OsRu2Pd4 [C2/m] by DFT (r2SCAN) → formation energy 0.16 eV per atom
Hf5Ru4Co (101) surface [P4/mmm], 12.5 Å slab by hybrid DFT (HSE06) (remark: doubtful: it includes the strain energy of another functional's geometry) → surface energy 2.77 J/m²
Si3C [Cmcm], neutral carbon-site vacancy, 32-atom simulation cell, C-rich chemical potentials by MACE-MPA-0 (machine-learned potential) (remark: doubtful: it relaxed to a cell whose proportions differ from the given one's by over 8%) → formation energy 0.93 eV
PbCdSn2Se4 [P-1], neutral selenium-site vacancy (next to 1 Cd, 2 Pb and 3 Sn), 32-atom supercell by hybrid DFT (HSE06) → theoretical widest gap near the Fermi level 0.848 eV, theoretical gap between filled and empty levels 0.848 eV
PtCu [Pmc21], aluminum-for-platinum substitution (next to 9 Cu and 3 Pt), 1 of 12 replaced by DFT (r2SCAN) → density of states within about 0.4 eV of the Fermi level 0.546 states/eV per atom
FrYPo2 [P63/mmc], iodine-for-polonium substitution, doped with 6.25% iodine by hybrid DFT (HSE06) → theoretical widest gap near the Fermi level 1.572 eV, theoretical gap between filled and empty levels 0.000 eV
Mn2Au3Al [P4mm], neutral gold-site vacancy (next to 5 Au and 5 Mn), 24-atom supercell by PBEsol+DMFT → largest lasting moment of a d shell in the paramagnet 3.924 μB, largest instantaneous moment of a d shell 3.999 μB
Hf4C3O [Cmmm], neutral carbon interstitial, 32-atom simulation cell, with respect to the elemental phases by PET-OMAD-S (machine-learned potential) → formation energy 4.20 eV
V4Pt (10-11) surface [R-3m], 3.5 Å slab by DFT (r2SCAN) → work function 3.82 eV
Sr2TeBr2 (11-20) surface [P-3m1], 9.5 Å slab by WC → electron affinity 2.29 eV
TaCo2Al5 [I4/mmm], (100) surface, 5.8 Å film by r²SCAN+rVV10 → surface energy 2.40 J/m²
zinc blende GaN, iridium-for-gallium substitution, 1 of 16 replaced by DFT (LDA) (remark: doubtful: it includes the strain energy of another functional's geometry) → substitution energy 5.96 eV
LuSeO3F [P21/m], Br substituting for O (3-fold site), 1 in 12 by DFT (r2SCAN) (remark: doubtful: differences from other cells or methods may come from unequal k-meshes, smearings or other settings) → largest spin moment on one atom 0.203 μB
WSeS [C2/m] by PET-OMat-S+D3(BJ) (machine-learned potential) → volume 18.8 Å³ per atom
Nb2Sn3 [Cmce] by DFT (PBEsol) → density of states within about 0.4 eV of the Fermi level 0.573 states/eV per atom, shear modulus (Hill average) 54.59 GPa, Young's modulus (Hill average) 142.8 GPa, Poisson's ratio (Hill average) 0.308, longitudinal speed of sound in a polycrystal 4.778 km/s, transverse speed of sound in a polycrystal 2.519 km/s
Pb4CdTe5 (100) surface [C2/m], 3.9 Å slab by hybrid DFT (HSE06) → surface energy 0.30 J/m²